Calculated properties

In2GeTe (I-42d, #122) was studied in hybrid DFT (HSE06), where its theoretical smallest direct gap equals 0.39 eV, its theoretical band gap with SOC equals 0.21 eV, its D_calc equals 5.45 g/cm3 and its decomposition energy ΔEd (compound minus competing phases) equals 10 meV per atom. Al8CoHf2 (P4/mmm, #123) was studied in r²SCAN, from the Fermi surface, where its ⟨ωp⟩ equals 4.46 eV. Within r²SCAN+rVV10, HgVO3 (P-1) is found to have a modulus of rigidity of 22 GPa and an E of 59 GPa. Within DFT (r2SCAN), the (110) surface of Ca2Ru2O7 (Fd-3m) is found to have a surface energy σ of 1.32 J m-2. Within DFT (r2SCAN), Ti3HfO8 (P-1, #2) is found to have a D_calc of 6.09 g/cm3, a decomposition energy ΔEd (compound minus competing phases) of 50 meV per atom and a cohesive energy of 6.99 eV atom⁻¹. Within strained cells' levels (r²SCAN, without spin-orbit coupling), Cu2ZnSiTe4 (I-4) (temperature: 600, bands: hse06, carriers: electrons, doping: 19) is found to have a deformation potential Ξ of the conduction band of 4.0 eV. Cu2SiTe3 (Cc, #9) (temperature: 300, mass of: Cu, mass: 9.0) was studied in Boltzmann equation in r²SCAN+rVV10, with Cu's mass set to 9, where its four-phonon contribution to the total scattering rate of heat-carrying phonons at 300 K with one element's mass modified (BTE, r2SCAN) equals 15.0 %, its phonon mean free path at 50% cumulative lattice thermal conductivity at 300 K (BTE, r2SCAN, one element's mass changed) equals 170.7 nm, its κph,a (300 K, r2SCAN BTE, modified mass for one atomic species) equals 17.90 W/m-K, its r2SCAN lattice thermal conductivity κ_lat in the b direction at 300 K from the Boltzmann transport equation with one element's mass altered equals 16.21 W/m-K and its phonon thermal conductivity in the c direction at 300 K from the BTE with r2SCAN force constants and one element assigned a different mass equals 16.66 W/m-K. Within DD-r²SCANH with spin-orbit coupling, scheelite zirconium germanate is found to have an Eg^dir − Eg (DD-r2SCANH) of 0.16 eV. wurtzite MgTe (P63mc) was studied in Boltzmann equation in r²SCAN+rVV10, where its ratio of coherence conductivity κc to total lattice thermal conductivity κL at 300 K (BTE with the r2SCAN functional) equals 0.00 %, its r2SCAN Boltzmann-transport lattice thermal conductivity anisotropy (highest/lowest direction) at 300 K equals 1.20, its minimum over directions of the lattice thermal conductivity κl at 300 K from r2SCAN Boltzmann transport equals 12.61 W/m-K, its mean relative phonon linewidth at 300 K (BTE, r2SCAN) equals 0.90 % and its direction-averaged lattice thermal conductivity κL at 300 K from dispersion-corrected r2SCAN equals 13.4 W/m-K. TiBa7N6 (Pbcn, #60) was studied in DFT (r2SCAN), where its modulus of rigidity equals 23 GPa and its E equals 61 GPa. Within r²SCAN+rVV10, the (001) surface of HoAlGe (Cmcm) is found to have a WF of 4.11 eV. Within r²SCAN+U, FeMnY2O6 (P2_1/c, #14) is found to have a ΔHf of -2.95 eV atom⁻¹. sodium zinc orthosilicate (Na2ZnSiO4) (Pc, #7) (temperature: 300, mass of: Na, mass: 107.9) was studied in Boltzmann equation in r²SCAN, with Na's mass set to 107.9, where its relative coherence contribution to the lattice thermal conductivity at 300 K (BTE, r2SCAN, one element's mass changed) equals 6.24 %, its four-phonon contribution to the total scattering rate of heat-carrying phonons at 300 K with one element's mass modified (BTE, r2SCAN) equals 13.5 %, its phonon mean free path at 50% cumulative lattice thermal conductivity at 300 K (BTE, r2SCAN, one element's mass changed) equals 75.9 nm, its κph,a (300 K, r2SCAN BTE, modified mass for one atomic species) equals 3.34 W/m-K, its r2SCAN lattice thermal conductivity κ_lat in the b direction at 300 K from the Boltzmann transport equation with one element's mass altered equals 2.75 W/m-K and its phonon thermal conductivity in the c direction at 300 K from the BTE with r2SCAN force constants and one element assigned a different mass equals 4.13 W/m-K. Within r²SCAN+U+rVV10, CrAlCl6 (C2, #5) is found to have a modulus of rigidity of 14 GPa and an E of 36 GPa. Sn2MgO3 (Pnma, #62) was studied in hybrid DFT (HSE06), where its theoretical bandgap energy equals 1.63 eV. Within DFT (r2SCAN), NiMg2Sc (I4/mmm, #139) is found to have a bulk modulus B0 of 58 GPa. Within DFT (r2SCAN), Pd2LaO4(211) (I4_1/a, #88) is found to have a surface energy σ of 1.25 J m-2. Within DFT (r2SCAN), antiperovskite PbLa3C is found to have a ΔHf of -0.58 eV atom⁻¹. Zn4Te3S (Pmn2_1, #31) was studied in HSEsol, where its εs equals 9.5. Within DFT (r2SCAN), Y3SiN2 (P6_3/mmc, #194) is found to have a D_calc of 5.11 g/cm3, a decomposition energy ΔEd (compound minus competing phases) of 158 meV per atom, a cohesive energy of 5.88 eV atom⁻¹ and a N(EF) of 0.17 per eV per atom. Sn2HgBa (Cmcm, #63) was studied in r²SCAN+rVV10, where its net magnetic moment μ equals 0.00 μB/atom. RhCaSr2 (Cmcm, #63) was studied in r²SCAN+rVV10, where its ΔHf equals -0.18 eV atom⁻¹. InZn2AgS4 (I-42m, #121) (element: S, hole: whole) was studied in r²SCAN, with a whole hole, where its first inflection point of the S K-edge with a full core hole equals 2471.1 eV, its energy of the first absorption maximum at the sulfur K edge in the full-core-hole (FCH) approximation equals 2474.1 eV, its cross-section σ at the first sulfur K-edge NEXAFS peak with a full 1s hole equals 0.149 Mb and its energy of the strongest S K-edge peak (full core hole) equals 2474.1 eV. Cu2Ba3O5 (Immm, #71) was studied in r²SCAN+U, where its average volume per atom equals 16.3 Å3/atom.